First-principles data

compound, theory, remark, thermochemical threshold at 0 K [eV]
gas-phase dissociative ionization e⁻ + RhMe2 → RhMe⁺ + CH3 + 2 e⁻, ωB97M-V//ωB97X-D3(BJ), not checked against measurements, 10.00
gas-phase dissociative electron attachment e⁻ + ZnEt(OEt) → Zn(OEt)⁻ + C2H5, ωB97M-V//ωB97X-D3(BJ), not checked against measurements, 1.26
the gas-phase dissociative ionization e⁻ + HfH3Cl → HfH3 + Cl⁺ + 2 e⁻, ωB97M-V//ωB97X-D3(BJ), not checked against measurements, 18.61
Co(CO)3⁺ + I + 2e⁻ channel in electron ionization of gaseous CoI(CO)3, ωB97M-V//ωB97X-D3(BJ), not checked against measurements; far from the other functionals; a ground state's spin is unsure, 9.31
gas-phase ion-pair formation e⁻ + Ta(NtBu)F2 → Ta(NtBu)F⁺ + F⁻ + e⁻, B2GP-PLYP-D3(BJ)//ωB97X-D3(BJ), not checked against measurements, 10.22
gas-phase ion-pair dissociation e⁻ + GeF2(OH) → GeF(OH)⁺ + F⁻ + e⁻, ωB97M-V//ωB97X-D3(BJ), not checked against measurements, 10.12
the gas-phase dissociative electron attachment e⁻ + GeCl2(OEt) → GeCl2 + OEt⁻, B2GP-PLYP-D3(BJ)//ωB97X-D3(BJ), not checked against measurements, 0.16
the gas-phase dissociative ionization e⁻ + HfF3Cl → HfF2Cl⁺ + F + 2 e⁻, ωB97M-V//ωB97X-D3(BJ), not checked against measurements, 14.84
SiCl(CO)⁺ + Cl + 2e⁻ channel in electron ionization of gaseous SiCl2(CO), CCSD(T)//ωB97X-D3(BJ), not checked against measurements, 11.29
gas-phase ion-pair formation e⁻ + ZrCl2(OEt) → ZrCl(OEt)⁺ + Cl⁻ + e⁻, PBE0-D3(BJ)//ωB97X-D3(BJ), not checked against measurements, 8.16
SnClBr⁺ + Br + 2e⁻ channel in electron ionization of gaseous SnClBr2, B2GP-PLYP-D3(BJ)//ωB97X-D3(BJ), not checked against measurements, 11.05
free-electron attachment to gas-phase Rh(N2) producing the atomic rhodium anion and neutral N2, B2GP-PLYP-D3(BJ)//ωB97X-D3(BJ), not checked against measurements; an atom's spin-orbit lowering may be too small, 0.02
gas-phase DEA reaction GaFCl2 + e⁻ → GaFCl⁻ + Cl, ωB97M-V//ωB97X-D3(BJ), not checked against measurements, 1.06
the gas-phase dissociative electron attachment e⁻ + IrO2H2 → Ir(O)H2⁻ + O, B2GP-PLYP-D3(BJ)//ωB97X-D3(BJ), not checked against measurements, 2.81
"dissociative electron ionisation of an isolated In(NCO)2 molecule into In(NCO)⁺, neutral NCO and 2 outgoing electrons", r2SCAN-D4//ωB97X-D3(BJ), not checked against measurements, 11.17
the gas-phase dissociative electron attachment e⁻ + Ru(CO)4(PMe3) → Ru(CO)4⁻ + PMe3, ωB97M-V//ωB97X-D3(BJ), not checked against measurements, 0.18
the gas-phase ion-pair formation e⁻ + TeBr(NH2) → Te(NH2)⁺ + Br⁻ + e⁻, r2SCAN-D4//ωB97X-D3(BJ), not checked against measurements; a ground state's spin is unsure, 7.08
gas-phase ion-pair formation e⁻ + HfCp(OH)2 → Hf(OH)2⁺ + Cp⁻ + e⁻, B2GP-PLYP-D3(BJ)//ωB97X-D3(BJ), not checked against measurements, 9.04
gas-phase dissociative ionization e⁻ + IrMeCl → IrCl⁺ + CH3 + 2 e⁻, B2GP-PLYP-D3(BJ)//ωB97X-D3(BJ), not checked against measurements; a ground state's spin is unsure, 11.77
the gas-phase dissociative electron attachment e⁻ + ScCl2(SH) → ScCl2 + SH⁻, CCSD(T)//ωB97X-D3(BJ), not checked against measurements, 1.99
the gas-phase dissociative electron attachment e⁻ + Si2H5 → SiH2⁻ + SiH3, CCSD(T)//ωB97X-D3(BJ), not checked against measurements, 1.32
gas-phase dissociative electron attachment e⁻ + TaEtCl2 → TaCl2⁻ + C2H5, ωB97M-V//ωB97X-D3(BJ), not checked against measurements; a ground state's spin is unsure, 1.22
gas-phase dissociative ionization e⁻ + MoMe(CO) → MoMe⁺ + CO + 2 e⁻, r2SCAN-D4//ωB97X-D3(BJ), not checked against measurements, 8.66
gas-phase dissociative ionization e⁻ + GeMe2(vinyl) → GeMe(vinyl)⁺ + CH3 + 2 e⁻, PBE0-D3(BJ)//ωB97X-D3(BJ), not checked against measurements, 9.78